At the r2SCAN meta-GGA level, TiPt2 (Immm) shows a formation energy of -0.95 eV/atom.